Calculated properties

Task: estimate the LC-ωPBE-D3(BJ)/SMD//B3LYP-D4 result for HF<sub>2</sub>⁻-mediated Si–O bond scission in the SiO<sub>2</sub> model cluster Si(OSiH<sub>3</sub>)(OH)F-OSiH<sub>3</sub> in water (associative attack at 1 molar etchant, with 3 more water molecules included explicitly) (remark: this method missed its lab check).
Answer: Gibbs energy barrier at 25 °C (largest rise from the reactants or any minimum reached first) 52.6 kJ/mol and log10 of the Eyring rate per bond in s⁻¹ (25 °C, 1 mol/L of etchant) 3.6

Q: What does ωB97M-V/SMD//B3LYP-D4 give for the aqueous cleavage of the Si-N bond of Si(NHSiH3)(OH)2-NHSiH3 (a cluster model of silicon nitride) by acid hydrolysis with H3O⁺ (3 further explicit waters, etchant at 1 mol/L, an alternative to the lowest path found, associative path) (remark: this method missed its lab check; ωB97M-V's Si-N barriers are far below those from measured etch rates)?
A: The Gibbs energy barrier at 25 °C (largest rise from the reactants or any minimum reached first) is 47.9 kJ/mol.

Q: What does PBE0-D3(BJ)/SMD//B3LYP-D4 give for Hf–O bond cleavage by HF in the hafnium silicate cluster model Hf(OH)<sub>3</sub>-OSi(OH)<sub>3</sub> in aqueous solution (microsolvated by 3 extra waters, 1 mol/L etchant, metal binds the entering ligand first) (remark: this method missed its lab check; the metal has fewer neighbors than in many solids, so may react far more easily than its film; the metal may hold too few waters; ωB97M-V's barriers on metals are below measured ones; forms with a further bridge, which can be much lower, were left out)?
A: The Gibbs energy barrier at 25 °C (largest rise from the reactants or any minimum reached first) is 54.3 kJ/mol and the log10 of the Eyring rate per bond in s⁻¹ (25 °C, 1 mol/L of etchant) is 3.3.

Q: What does ωB97M-V/C-PCM//B3LYP-D4 give for Si–O bond rupture in the Si(NH<sub>2</sub>)<sub>3</sub>-OSiH<sub>3</sub> cluster model of silicon oxynitride on reaction with H2O in aqueous medium (in neat water with 3 additional explicit waters, associative route) (remark: this method missed its lab check; probably overstates the barrier, as another protonated group would leave first)?
A: The Gibbs energy barrier at 25 °C (largest rise from the reactants or any minimum reached first, even off the path) is 80.9 kJ/mol and the log10 of the Eyring rate per bond in s⁻¹ (25 °C, in pure water) is -1.4.

Task: estimate the PBE0-D3(BJ)/SMD//B3LYP-D4 result for the aqueous cleavage of the Ge-O bond of Ge(OH)2F-OSiH3 (a cluster model of SiGe's oxide) by HF with H3O⁺ (3 further explicit waters, etchant at 1 mol/L, its parts already together, an alternative to the lowest path found, associative path) (remark: this method missed its lab check).
Answer: Gibbs energy barrier at 25 °C (largest rise from the reactants or any minimum reached first) 40.1 kJ/mol

Q: What does ωB97M-V/C-PCM//B3LYP-D4 give for NH<sub>3</sub>-mediated Si–O bond scission in the SiO<sub>2</sub> model cluster Si(OSiH<sub>3</sub>)<sub>2</sub>F-OSiH<sub>3</sub> in water (1 M etchant, 3 more waters treated explicitly, associative channel, distinct from the lowest-lying path found) (remark: this method missed its lab check; the vibrations don't confirm a saddle)?
A: The Gibbs energy barrier at 25 °C (largest rise from the reactants or any minimum reached first) is 88.3 kJ/mol.

Task: estimate the LC-ωPBE-D3(BJ)/SMD//B3LYP-D4 result for the aqueous cleavage of the Si-N bond of Si(OH)2-NH in the ring Si(OH)2NH(SiH2NH)2 (a cluster model of silicon nitride) by water (helped by H3PO4) (3 further explicit waters, etchant at 1 mol/L, associative path) (remark: this method missed its lab check; ωB97M-V's Si-N barriers are far below those from measured etch rates).
Answer: Gibbs energy barrier at 25 °C (largest rise from the reactants or any minimum reached first) 38.1 kJ/mol and log10 of the Eyring rate per bond in s⁻¹ (25 °C, 1 mol/L of etchant) 6.1

Q: What does ωB97M-V/C-PCM//B3LYP-D4 give for the aqueous oxidation of the Si-H bond of SiH(GeH3)2-H (a cluster model of SiGe) by H2O2 (3 further explicit waters, etchant at 1 mol/L, an alternative to the lowest path found, one-step oxidation) (remark: this method missed its lab check; a closed shell was kept, though an open one is lower; probably too high, as this functional overestimates saddles with a long O-O bond)?
A: The Gibbs energy barrier at 25 °C (largest rise from the reactants or any minimum reached first) is 193.2 kJ/mol.